Computed values

r2SCAN meta-GGA run on amorphous oxide with a metal composition of In:Ga:Zn = 10:1:1, Zn atom (bonded to 4 O; 3.18 Å from the defect) at an O vacancy (charge +2; the missing O was bonded to 3 In; nearest metals In at 2.4 Å, In at 2.6 Å, In at 2.9 Å, In at 2.9 Å and Zn at 3.2 Å) (remark: such values missed their lab check; a learned potential made the glass) finished: quadrupole coupling C_Q of ⁶⁷Zn = -21.0 MHz, field-gradient asymmetry η = 0.89
r2SCAN meta-GGA run on Ga-Zn-O in the amorphous phase (Ga:Zn at. ratio 1:5), Zn atom (bonded to 3 O; to 4 O without the defect; 2.54 Å from the defect) at an O vacancy (charge +2; the missing O was bonded to 4 Zn; nearest metals Zn at 2.4 Å, Zn at 2.5 Å, Zn at 2.5 Å, Zn at 2.7 Å and Zn at 3.6 Å) (remark: such values missed their lab check; a learned potential made the glass) finished: quadrupole coupling C_Q of ⁶⁷Zn = 56.4 MHz, field-gradient asymmetry η = 0.29
LAK on r2SCAN geometries run on melt-quenched amorphous InGaZnO4 (quench rate 3 K/ps), Zn atom (bonded to 4 O and 1 H; to 4 O without the defect; 2.18 Å from the defect) at an O vacancy holding one H (charge -1; as H on metal; the missing O was bonded to 1 In, 1 Ga and 2 Zn; nearest metals Ga at 1.2 Å, Ga at 1.7 Å, Ga at 2.8 Å, Zn at 3.0 Å and In at 3.3 Å) (remark: such values missed their lab check; a learned potential made the glass; it may ionize in a larger cell; metals trap two of the electrons, and in HSE06 such forms are almost never as stable as charge +1) finished: quadrupole coupling C_Q of ⁶⁷Zn = -36.3 MHz
HSE06 on r2SCAN geometries run on In-Zn-O in the amorphous phase (In:Zn at. ratio 1:3), Zn atom (bonded to 4 O at 1.92 to 2.04 Å), pristine, quenched model 2 (remark: such values missed their lab check; a learned potential made the glass) finished: quadrupole coupling C_Q of ⁶⁷Zn = -20.7 MHz
r2SCAN with semicore states run on amorphous Ga-Zn oxide (Ga:Zn = 2:1), Zn atom (bonded to 4 O at 1.88 to 2.20 Å), defect-free, quenched sample 2 (remark: such values missed their lab check; a learned potential made the glass) finished: quadrupole coupling C_Q of ⁶⁷Zn = 26.2 MHz
LAK on r2SCAN geometries run on amorphous oxide with a metal composition of In:Ga:Zn = 2:1:2, Zn atom (bonded to 4 O and 1 H; to 4 O without the defect; 2.03 Å from the defect) at an O vacancy holding one H (charge +1; as H on metal; the missing O was bonded to 2 Ga and 1 Zn; nearest metals Ga at 1.8 Å, Zn at 2.1 Å, Ga at 2.3 Å, Zn at 2.9 Å and In at 3.2 Å) (remark: such values missed their lab check; a learned potential made the glass) finished: quadrupole coupling C_Q of ⁶⁷Zn = 40.8 MHz
r2SCAN meta-GGA run on amorphous oxide with a metal composition of In:Ga:Zn = 1:1:2, Zn atom (bonded to 4 O at 1.95 to 2.03 Å), pristine, quenched model 4 (remark: such values missed their lab check; a learned potential made the glass) finished: quadrupole coupling C_Q of ⁶⁷Zn = 12.5 MHz, field-gradient asymmetry η = 0.68
LAK on r2SCAN geometries run on amorphous oxide with a metal composition of In:Ga:Zn = 5:1:6, Zn atom (bonded to 5 O; to 4 O without the defect; 3.72 Å from the defect) at an O vacancy holding one H (charge -1; as H on metal; the missing O was bonded to 4 In; nearest metals In at 1.7 Å, In at 2.2 Å, In at 2.3 Å, In at 2.6 Å and In at 3.7 Å) (remark: such values missed their lab check; a learned potential made the glass; it may ionize in a larger cell; metals trap two of the electrons, and in HSE06 such forms are almost never as stable as charge +1) finished: quadrupole coupling C_Q of ⁶⁷Zn = -26.6 MHz
HSE06 on r2SCAN geometries run on In-Zn-O in the amorphous phase (In:Zn at. ratio 1:1), Zn atom (bonded to 4 O at 1.89 to 2.04 Å) (the lower in coupling of 2 such), pristine, quenched model 1 (remark: such values missed their lab check; a learned potential made the glass) finished: quadrupole coupling C_Q of ⁶⁷Zn = -24.6 MHz
LAK on r2SCAN geometries run on amorphous oxide with a metal composition of In:Ga:Zn = 1:3:6, Zn atom (bonded to 4 O; 3.05 Å from the defect) at interstitial H (charge +1; as a hydroxyl; nearest metals Zn at 2.4 Å, Zn at 2.5 Å, Zn at 2.7 Å, Ga at 2.9 Å and In at 2.9 Å) (remark: such values missed their lab check; a learned potential made the glass) finished: quadrupole coupling C_Q of ⁶⁷Zn = -14.9 MHz
r2SCAN meta-GGA run on amorphous oxide with a metal composition of In:Ga:Zn = 3:1:2, Zn atom (bonded to 4 O; 3.23 Å from the defect) at interstitial H (charge -1; as H on metal; nearest metals Zn at 1.7 Å, In at 2.0 Å, Ga at 2.9 Å, Zn at 2.9 Å and Zn at 3.2 Å) (remark: such values missed their lab check; a learned potential made the glass; usually not the lowest form at this charge) finished: quadrupole coupling C_Q of ⁶⁷Zn = 17.4 MHz, field-gradient asymmetry η = 0.48
r2SCAN meta-GGA run on amorphous oxide with a metal composition of In:Ga:Zn = 2:2:1, Zn atom (bonded to 4 O; 2.50 Å from the defect) at interstitial H (charge -1; as a hydroxyl; nearest metals Ga at 2.3 Å, In at 2.4 Å, In at 2.4 Å, Zn at 2.5 Å and Ga at 2.5 Å) (remark: such values missed their lab check; a learned potential made the glass; it may ionize in a larger cell; metals trap two of the electrons, and in HSE06 such forms are almost never as stable as charge +1) finished: quadrupole coupling C_Q of ⁶⁷Zn = 30.7 MHz, field-gradient asymmetry η = 0.82
r2SCAN meta-GGA run on amorphous oxide with a metal composition of In:Ga:Zn = 5:1:3, Zn atom (bonded to 4 O; 3.37 Å from the defect) at interstitial H (charge -1; as a hydroxyl; nearest metals Ga at 2.4 Å, Ga at 2.5 Å, In at 2.6 Å, Zn at 3.0 Å and In at 3.1 Å) (remark: such values missed their lab check; a learned potential made the glass; it may ionize in a larger cell; metals trap two of the electrons, and in HSE06 such forms are almost never as stable as charge +1; includes a lasting rearrangement of the glass) finished: quadrupole coupling C_Q of ⁶⁷Zn = 15.0 MHz, field-gradient asymmetry η = 0.82
LAK on r2SCAN geometries run on Ga-Zn-O in the amorphous phase (Ga:Zn at. ratio 1:2), Zn atom (bonded to 4 O; 3.15 Å from the defect) at an O vacancy (charge 0; the missing O was bonded to 1 Ga and 3 Zn; nearest metals Zn at 1.5 Å, Ga at 1.7 Å, Zn at 2.0 Å, Zn at 3.1 Å and Zn at 3.2 Å) (remark: such values missed their lab check; a learned potential made the glass) finished: quadrupole coupling C_Q of ⁶⁷Zn = -25.0 MHz
HSE06 on r2SCAN geometries run on amorphous oxide with a metal composition of In:Ga:Zn = 4:2:3, Zn atom (bonded to 5 O at 1.96 to 2.15 Å), pristine, quenched model 6 (remark: such values missed their lab check; a learned potential made the glass) finished: quadrupole coupling C_Q of ⁶⁷Zn = 25.6 MHz
r2SCAN meta-GGA run on amorphous oxide with a metal composition of In:Ga:Zn = 1:2:1, Zn atom (bonded to 4 O; 3.56 Å from the defect) at interstitial H (charge -1; as H on metal; nearest metals In at 1.8 Å, Ga at 2.2 Å, Ga at 2.7 Å, Zn at 3.1 Å and In at 3.1 Å) (remark: such values missed their lab check; a learned potential made the glass; usually not the lowest form at this charge) finished: quadrupole coupling C_Q of ⁶⁷Zn = -14.3 MHz, field-gradient asymmetry η = 0.12
HSE06 on r2SCAN geometries run on amorphous oxide with a metal composition of In:Ga:Zn = 3:1:1, Zn atom (bonded to 4 O; 2.37 Å from the defect) at interstitial H (charge -1; as a hydroxyl; nearest metals Zn at 2.3 Å, Zn at 2.4 Å, Ga at 2.5 Å, Ga at 2.6 Å and In at 2.6 Å) (remark: such values missed their lab check; a learned potential made the glass; it may ionize in a larger cell; metals trap two of the electrons, and in HSE06 such forms are almost never as stable as charge +1) finished: quadrupole coupling C_Q of ⁶⁷Zn = 33.6 MHz